r²SCAN+rVV10 predicts that the band of the C-H stretch of CH3 bonded to N (the lower in wavenumber of 2 such; 4 modes per cell) at the reacting site after the step O-SiMe3* + Sn(NMe2)4 → O-Sn(NMe2)3* + SiMe3(NMe2) (earlier: SiMe3(NMe2) binds at O-H and loses NMe2 as HNMe2) on hydroxylated α-cristobalite SiO2(101) (single silanols, 4.9 OH/nm²) (1.6 nm² surface cell) (remark: such values missed their lab check in r2SCAN+rVV10; the product may have lower forms) has a harmonic wavenumber (intensity-weighted mean) of 2943 cm-1, an anharmonic wavenumber (Morse estimate) of 2809 cm-1 and a harmonic wavenumber with D in place of H of 2121 cm-1.
PBE0-D3(BJ)//ωB97X-D3(BJ) predicts that the gas-phase dissociation AsMe2(NEt2) → AsMe(NEt2) + CH3 (remark: not checked against measurements) has a bond dissociation energy at 0 K of 2.50 eV.
DD-r²SCAN gives a vacancy of S in zinc-blende ZnS [F-43m] (net spin 0 μB at charge 0 and 1 μB at charge -1) (remark: such values missed their lab check) a relaxation energy (charge 0, from the geometry of charge -1) of 0.86 eV, a Huang Rhys factor (charge 0, from the geometry of charge -1) of 60, an effective phonon energy (charge 0, along the 0/-1 configuration coordinate) of 13 meV, an effective phonon energy (charge -1, along the 0/-1 configuration coordinate) of 16 meV and an emission width at 0 K (hole capture at charge -1) of 0.27 eV.
binary-encounter-Bethe (BEB) theory on G0W0 levels//ωB97X-D3(BJ) predicts that gaseous CF3CF=CHF (name: (Z)-1,2,3,3,3-pentafluoropropene) (remark: not checked against measurements) has an electron energy at the peak of the ionization cross section of 112 eV.
rev-vdW-DF2 predicts that atomic Cl adsorbed on Al/Rh-terminated RhAl(110) precovered with 5.9 AlCl per nm² (1.01 nm² cell) (remark: an adsorbed state may be short-lived) has a net Bader charge on the adsorbate of -0.69 e, a work function change on adsorption of -0.01 eV and a highest harmonic wavenumber of the adsorbate of 197 cm-1.
optB88-vdW//rev-vdW-DF2 gives the reaction Al(CH3CH(CH2)CH3)(acac)* → Al(acac)* + CH3CH(CH2)CH3* on Al-terminated NiAl(100) (acac: acetylacetonate) (remark: the same calculation in rev-vdW-DF2 missed its lab check) an activation barrier from the adsorbed reactant of 1.49 eV.
r2SCAN predicts that an O atom (bonded to 2 In and 2 Ga; 2.79 Å from the defect) at interstitial H (charge +1; as a hydroxyl; nearest metals Ga at 2.4 Å, Ga at 2.7 Å, In at 2.8 Å, In at 2.8 Å and In at 2.8 Å) in a-In-Ga-O (cation ratio In:Ga = 1:1) (remark: such values missed their lab check; a learned potential made the glass) has a quadrupole coupling C_Q of ¹⁷O of -3.28 MHz and a field-gradient asymmetry η of 0.51.
r²SCAN+rVV10 predicts that an O atom (in CO; bonded to C; one of 2 alike) of the adsorbed product of the step W(CO)5* → W(CO)4* + CO* (earlier: W(CO)6 dissociates at its bond to CO) on pristine Co(0001) (areal coverage of 1.19 per square nanometer) (remark: the product may have lower forms) has a bond length O-C of 1.18 Å and a height above the adsorbate-free surface's top heavy atom of 2.7 Å.